Simulation summary

| Compound | Space group | System | Method | Remark | Theoretical VBM–CBM gap [eV] |
|---|---|---|---|---|---|
| CuNiPtSc | Pmmm | - | PBEsol+SOC | - | 0.00 |
| Mg2SSe | Pmmn | - | rSCAN | - | 2.55 |
| laitakarite (Bi4Se3) | R-3m | uniaxial strain ∥ [11-20]: +2.4%, transverse dimensions constant | r²SCAN+D3(BJ) | - | 0.00 |
| aluminum tetraoxycarbide (Al4CO4) | Cmc2_1 | shear strain of +6.75% between the [010] and [100] directions | DD-RSH-CAM | - | 6.40 |
| B6NP5 | Pmm2 | biaxial ε_∥ = +3%, (001) plane | TASK | - | 1.08 |
| FeSe6Zr3 | R-3 | - | HSE06 | - | 0.00 |
| MnCu4Hg5 | P4/mmm | -1.2% biaxial strain in the (001) plane | vdW-DF2 | - | 0.00 |
| Ag2PbSn3 | Pn-3m | - | LDA | - | 0.00 |
| AlCoNbNi | F-43m | biaxial ε_∥ = -1%, (001) plane | PBEsol | - | 0.00 |
| Au5Pd4 | C2/m | - | HSEsol | - | 0.00 |
| C10H5F5Fe | P2_1/m | 1 GPa | SOGGA11-X | - | 7.05 |
| Cd6Cu | R-3 | - | PBEsol | doubtful: it relaxed to a cell whose proportions differ from the given one's by over 8% | 0.00 |